First-principles data

Formula	Functional	Bi-S distance to the leaving ligand in the reactant [Å]	Total Wiberg-Mayer bond order to the leaving ligand	Relaxed force constant of the bond that breaks [N/m]	Bader charge on the leaving ligand in the reactant [e]	Electronic dissociation energy to unrelaxed fragments [kJ/mol]
gas-phase reaction BiMe2(SMe) → BiMe2 + SMe	PBE0-D3(BJ)	2.518	0.93	159	-0.40	245